Formula	Symmetry	System	Functional	Result
WTe3O12	P-1	temperature: 300, mass of: W, mass: 127.6	Boltzmann equation in r2SCAN+rVV10, with W's mass set to 127.6	share of the lattice thermal conductivity that is tunnelling between modes at 300 K by the Boltzmann equation in r2SCAN, with one element's mass changed 1.00 %; share of the heat-carrying phonons' scattering that is by four-phonon collisions at 300 K by the Boltzmann equation in r2SCAN, with one element's mass changed 3.0 %; free path beyond which half of the heat is carried at 300 K by the Boltzmann equation in r2SCAN, with one element's mass changed 66.2 nm; lattice thermal conductivity along a at 300 K by the Boltzmann equation in r2SCAN, with one element's mass changed 34.90 W/(m K); lattice thermal conductivity along b at 300 K by the Boltzmann equation in r2SCAN, with one element's mass changed 41.58 W/(m K); lattice thermal conductivity along c at 300 K by the Boltzmann equation in r2SCAN, with one element's mass changed 35.29 W/(m K)
Nd2Ru3Pd	R-3m	-	r2SCAN, with independent particles	film's extinction coefficient k at 248 nm 2.73; film's refractive index n at 248 nm 1.65
Ga2SiTe	#122	-	r²SCAN	bulk modulus 57 GPa
YCu3O4	#223	-	r²SCAN	largest atomic moment 0.34 μB; magnetisation 0.00 T; size of the spin polarisation at Fermi level 0.00 %; lead of parallel spins over the best other order -13 meV per magnetic atom